Computed values

Task: estimate the BEEF-vdW result for VTiHfSe6 (No. 8).
Answer: calculated band gap Eg 0.00 eV

Task: estimate the hybrid DFT (HSE06) result for K3SeO4F (No. 215) (on the lattice of K3TeO4F) (remark: doubtful).
Answer: mh* (harmonic average over directions) 6.161 m0

Task: estimate the DFT (PBEsol) result for ZnNiLu2O6 (No. 12) (on the lattice of La2NiZnO6).
Answer: mean nearest-neighbour distance 1.999 Å and avg. NN distance at the Lu site (5 neighbors) 2.269 Å

Task: estimate the DFT (PBEsol) result for PbZr4SiN2 (No. 10).
Answer: lowest zone-centre optic mode frequency (negative when imaginary) -57.33 1/cm

Task: estimate the hybrid DFT (HSE06) result for CaCoGe (C2/m) (at 6 GPa).
Answer: bulk modulus B 73 GPa

Q: What does N12 give for AgY5Se8 (No. 82) (+3.38% shear strain between [001] and [100])?
A: The calculated band gap Eg is 1.50 eV.

Task: estimate the DFT-LDA result for PbCuHf (No. 62).
Answer: mean density of states in a window of roughly ±0.4 eV centred on EF 0.546 states/eV per atom

Q: What does DFT (r2SCAN) give for ZnCo2RhSc4 (No. 166) (remark: doubtful: a missing or small moment may come from starting with too little spin, or none)?
A: The mean density of states in a window of roughly ±0.2 eV centred on EF is 0.476 states/eV per atom.

Q: What does PET-OMat-S (machine-learned potential) give for Cu3CoSc4 (No. 25)?
A: The mean atomic volume is 17.3 Å³ per atom.

Q: What does hybrid DFT (HSE06) give for SnNiCo2 (No. 123) (on the lattice of Co2NiGa)?
A: The lowest zone-centre optic mode frequency (negative when imaginary) is 152.1 1/cm.

Task: estimate the SevenNet-l3i5 (machine-learned potential) result for Ag3ZnLaSi2 (No. 38).
Answer: bulk modulus B 89 GPa

Q: What does SevenNet-0 (machine-learned potential) give for ordered GeS0.25Te0.75 (No. 160)?
A: The lowest zone-centre optic mode frequency (negative when imaginary) is 31.06 1/cm.